First-principles data

cobalt hafnium zirconium silicide Co4HfZrSi4 (Cmmm) by GGA-PBE (remark: doubtful: it includes the strain energy of another functional's geometry) => formation energy -0.78 eV per atom
Co5Pt3SiGe3 (P3m1) by LDA (remark: doubtful: it includes the strain energy of another functional's geometry) => formation energy -0.29 eV per atom
europium hydride EuH2 (Pnma) by GGA-PBEsol => formation energy -0.66 eV per atom
MoCu (R-3m) by SevenNet-0 (machine-learned potential) => formation energy 0.23 eV per atom
yttrium vanadium oxide YVO3 (P6_3/mmc) by r²SCAN (remark: doubtful: it includes the strain energy of another functional's geometry) => formation energy -3.21 eV per atom
cadmium manganese sulfide CdMnS2 (Cm) by PET-OMat-S (machine-learned potential) => formation energy -0.60 eV per atom
Pd2Ni2GeSi3 (Pm) by LDA (remark: doubtful: it includes the strain energy of another functional's geometry) => formation energy -0.53 eV per atom
PtCuAl3 intermetallic (P-3m1) by revPBE (remark: doubtful: it includes the strain energy of another functional's geometry) => formation energy -0.59 eV per atom